Calculated properties

r²SCAN+U gives monoclinic CrMn5O8 [C2/m, No. 12] a total magnetic moment per atom of 0.00 μ_B/atom.
r2SCAN predicts that orthorhombic ZrSc4N5 [Immm, No. 71] has an elastic constant C11 of 457 GPa, an elastic constant C12 of 110 GPa, an elastic constant C13 of 102 GPa, an elastic constant C22 of 460 GPa, an elastic constant C23 of 112 GPa and an elastic constant C33 of 451 GPa.
r2SCAN gives monoclinic Zn2K2TeO6 [C2/m, No. 12] a principal component of the electric field gradient at the potassium site of -5.11 ×10²¹ V/m², a K quadrupolar asymmetry parameter ηQ of 0.34, a magnitude of e²qQ/h at the K site of 7.45 MHz, a highest K NQR frequency of 3.80 MHz, a principal component of the electric field gradient at the zinc site of 3.70 ×10²¹ V/m² and a Zn quadrupolar asymmetry parameter ηQ of 0.37.
r2SCAN gives hexagonal Mg2Ba2GeSi [P-6m2, No. 187] an effective hole mass parallel to the ab plane of 0.23 m₀ and a mh* along c of 0.66 m₀.
r2SCAN gives Th2Zn17-type Co17Gd2 a bulk resistivity times mean free path along the axis where the product is largest of 17.0 ×10⁻¹⁶ Ω m² and a transport spin polarization Pt of 78 %.
r2SCAN gives tetragonal Al4Au4Sr [I4/m, No. 87] a bulk resistivity times mean free path along the axis where the product is largest of 33.5 ×10⁻¹⁶ Ω m².
r²SCAN+rVV10 gives Sr2LaInO [P4/mmm] a DOS(EF) of 0.15 per eV per atom.
r²SCAN+rVV10 gives monoclinic HgAs2S4 [C2/m, No. 12] an electron effective mass me* along the b direction of 0.26 m₀, an electron effective mass at 11° from c* of 0.40 m₀ and an effective mass of electrons at an angle of 11° to the crystallographic a axis of 0.94 m₀.
r2SCAN gives rhombohedral AuCuPd2 [R-3m, No. 166] an unscreened plasma frequency of 6.14 eV, a Fermi velocity vF (rms) of 6.32 ×10⁵ m/s, a figure of merit ρ0λ of 9.22 ×10⁻¹⁶ Ω m², a ħω_p,min of 5.68 eV, a maximum Drude plasma frequency of 6.35 eV and a ρλ along the most favorable axis of 7.85 ×10⁻¹⁶ Ω m².
r²SCAN+rVV10 gives tetragonal HgNaPS4 [I-4, No. 82] a me* of 0.51 m₀.
r2SCAN predicts that rhombohedral SnTaP3O12 [R3c, No. 161] has a principal component of the electric field gradient at the tin site of 1.03 ×10²¹ V/m², a Sn quadrupolar asymmetry parameter ηQ of 0.00, a principal component of the electric field gradient at the tantalum site of 1.63 ×10²¹ V/m², a Ta quadrupolar asymmetry parameter ηQ of 0.00, a magnitude of e²qQ/h at the Ta site of 125 MHz and a highest Ta NQR frequency of 26.8 MHz.
r²SCAN+U gives SrLaCoMnO6 [Cm] a formation energy from the elements of -2.55 eV atom⁻¹.